At the r2SCAN+rVV10 level, As3CsIn4Se2 in #115 shows a net spin moment of 0.0 μB per atom. According to RPBE, a (-212)-oriented surface of Co9Ga8Sb2 (cobalt gallium antimonide) in #2 has a DFT (RPBE) adsorption energy for Cl* of -0.68 eV. According to HSE06, Sr4SnSi in R-3m has a net spin moment of 0.0 μB per atom. At the HSE06 level, In3AlO6 (indium aluminum oxide) in #148 shows a net spin moment of 0.0 μB per atom. According to r2SCAN+rVV10, the (010) surface of KSrRh3PtBi4 in P-1 has a work function φ of 3.7 eV. According to r²SCAN, Ba6Sr4V6O25 (barium strontium vanadium oxide) in #1 has an elastic modulus of 71 GPa. At the r²SCAN level, Rh2SbScTeTi in #115 shows a G of 56 GPa and an elastic modulus of 147 GPa. According to r²SCAN, the (120) surface of HgZn3O4 in Pmn21 has a surface energy γ of 0.9 J/m². According to HSE06, Tl2In2SeS3 in C2/c (carriers: holes) has a mh* in the lightest direction (HSE06) of 0.22 m_0, a mh* in the heaviest direction (HSE06) of 0.77 m_0, an assured DOS mass md* for holes from HSE06 of 0.47 m_0, a HSE06 hole complexity factor of 1.2, an assured valence-band Fermi surface complexity factor Nv*K* from HSE06 of 1.2 and a minimum vertical separation between the two highest valence bands near the VBM (HSE06) of 0.55 eV. According to r²SCAN, Bi2La2NiO24Sr4Ta4Zn3 in #2 (remark: the magnetic order is undecided) has a largest atomic magnetic moment of 1.66 Bohr magnetons, a magnetisation μ0M of 0.05 T and an energy gain of the FM state over the most stable alternative spin configuration of 0.0 meV per magnetic atom. According to r²SCAN, HfPt5Al2 intermetallic in #139 has a mean atomic volume of 15 Å³/atom. According to r²SCAN, MgMo3B8 (magnesium molybdenum boride) in #69 has a calculated bandgap energy of 0.0 eV. At the r²SCAN level, a (110)-oriented surface of MgZn2Be3S6 (magnesium zinc beryllium sulfide) in #33 shows a surface energy γ of 0.6 J/m². At the derived from HSE06, and from the study of doping limits (r2SCAN, against HSE06's band edges) level, AgAl2LiO8Zn4 in #4 shows a width of the Fermi-level window between the doping limits of 0.69 eV. According to r²SCAN, Cs4MgS3 (cesium magnesium sulfide) in #2 has a theoretical density of 3.82 g cm⁻³, a decomposition energy ΔEd (compound minus competing phases) of 32 meV atom⁻¹ and an atomisation energy per atom of 3.04 eV per atom. According to r2SCAN+rVV10, a (10-12)-oriented surface of ThZr2 intermetallic in #191 has a surface energy γ of 1.8 J/m². At the r2SCAN+rVV10 level, NaFeS2 (sodium iron sulfide) in #115 shows a largest atomic magnetic moment of 3.47 Bohr magnetons, a magnetisation μ0M of 0.00 T and an energy gain of the FM state over the most stable alternative spin configuration of -430 meV per magnetic atom. According to r2SCAN with spin-orbit coupling, Rb3Bi2(PO4)3 in C2/c has a r2SCAN spin splitting at the valence band maximum of 0.000 meV, a linear spin-splitting coefficient at the valence band maximum (r2SCAN) of 0.00 eV Å, a Rashba contribution to the spin texture at the valence band edge (r2SCAN) of 0.00 %, a spin splitting at the bottom of the conduction band with the r2SCAN meta-GGA of 0.000 meV and a linear-in-k spin-splitting parameter of the conduction band edge from r²SCAN of 0.00 eV Å. At the r2SCAN+rVV10 level, Ge2ScTe4 in #166 (non-spin-polarized) shows a ΔHf of -0.5 eV per atom. At the r2SCAN+rVV10 level, a Ba6Ge4K2Te5(011) slab in #5 (remark: perhaps lowered by a distortion) shows a surface energy γ of 0.4 J/m². At the HSEsol level, HfOS in #129 shows a net spin moment of 0.0 μB per atom. At the r²SCAN level, the (001) surface of La4Zn2O in I4/mmm shows a r2SCAN E_ads(NH3, molecular) of -0.74 eV. At the r²SCAN level, C15LiNb12S6Ta6 in #157 shows a bulk modulus K of 126 GPa. According to r2SCAN+rVV10, Ta4S in P4/nmm has an exfoliation energy per unit area of 42.9 meV/Å^2 and an exfoliation energy without dispersion correction of 12.1 meV/Å^2.